Calculated properties

Compound & Symmetry & System & Method & Remark & Defect formation enthalpy ΔH_f [eV] \\
\hline
rhombohedral InFe3O6 & R3, rhombohedral & neutral iron vacancy (site 2 of 3), 40-atom host supercell, chemical potentials taken from the elemental phases & PBEsol & - & 2.69 \\
monoclinic Ga2Al2N3P & Cm, monoclinic & neutral nitrogen on the phosphorus site, 32-atom host supercell, chemical potentials taken from the elemental phases & LDA & doubtful: it includes the strain energy of another functional's geometry & -2.12 \\
rocksalt ScN & Fm-3m, cubic & neutral scandium vacancy, N-rich limit, 32-atom supercell & PBE & - & 5.36 \\
tetragonal HfGeSi4N8 & I-4, tetragonal & neutral germanium on the silicon site, 28-atom host supercell, chemical potentials taken from the elemental phases & r²SCAN+rVV10 & doubtful: it includes the strain energy of another functional's geometry & 2.55 \\
orthorhombic InGaAlP3 & Imm2, orthorhombic & neutral phosphorus vacancy (next to 2 Al and 2 Ga), 30-atom host supercell, chemical potentials taken from the elemental phases & PBEsol & - & 3.81 \\
Pt3S2Se4 & P-3m1 & neutral Se-on-Pt antisite (next to 3 S and 3 Se), 36-atom cell, from the pure elements & PBE+D3(BJ) & - & 1.68 \\
monoclinic ordered AlP0.5As0.5 & Cm, monoclinic & neutral phosphorus vacancy (site 3 of 3), 36-atom host supercell, chemical potentials taken from the elemental phases & SevenNet-0 (machine-learned potential) & - & 3.66 \\
monoclinic Al2CS & Cm, monoclinic & neutral aluminum vacancy (4-fold site), 32-atom supercell, -1.6% in-plane biaxial strain, (11-20)-oriented in the ordered crystal's frame, pure-element reservoirs & LDA & doubtful: it includes the strain energy of another functional's geometry & 4.18 \\
1T-NiTe2 & P-3m1 & neutral Ni vacancy, 27-atom cell, Ni-rich & LAK & doubtful: it includes the strain energy of another functional's geometry & 1.17 \\
trigonal WSeS & P-3m1, trigonal & neutral selenium vacancy (site 2 of 2), 36-atom host supercell, chemical potentials taken from the elemental phases & PET-MAD-S 1.6 (machine-learned potential) & doubtful: it includes the strain energy of another functional's geometry & 2.75 \\
monoclinic NaInW2O8 & P2, monoclinic & neutral oxygen vacancy (site 4 of 4), 24-atom host supercell, chemical potentials taken from the elemental phases & LDA & - & 5.62 \\
Al2SeS & R3m & neutral S-on-Se antisite, 28-atom cell, from the pure elements & PBE+D3(BJ) & - & -0.61 \\
Pb2Sn4S3Se3 & Pm & neutral Se vacancy (site 3 of 3), 24-atom cell, from the pure elements & r2SCAN & doubtful: it includes the strain energy of another functional's geometry & 2.30 \\
monoclinic ZrO2 & P21/c, monoclinic & neutral oxygen vacancy (3-fold site), Zr-rich limit, 24-atom supercell & revTPSS & doubtful: it includes the strain energy of another functional's geometry & 1.04 \\
SiC3 & R3m & neutral C vacancy (next to 3 C and 1 Si), under -0.75% of biaxial strain in the (0001) plane ({111} on the underlying cubic axes), 28-atom cell, Si-rich & PBEsol & - & 2.97 \\
BiSbSeTe2 & - & neutral tellurium vacancy (site 4 of 4) in a sheet, 20-atom host supercell, chemical potentials taken from the elemental phases & PBEsol & - & 1.08 \\